Compound; Symmetry; Theory; Result
SnGe3SSe3; R3m; DFT-PBEsol; "a-axis lattice constant 3.943 angstrom; unit-cell edge length c 39.60 angstrom; theoretical density 5.659 g cm⁻³; mean nearest-neighbour (NN) spacing 2.709 angstrom"
KTl3Br4; Pm-3m, cubic; PET-OMAD-S (machine-learned potential); "VRH shear modulus G 7.20 GPa; Young's modulus E in the Hill approximation 19.33 GPa; maximum phonon frequency at Γ (simulation cell) 113.1 cm⁻¹; E_mix (ref. KBr and TlBr, both Fm-3m) -3.486 meV atom⁻¹; ν_VRH 0.342"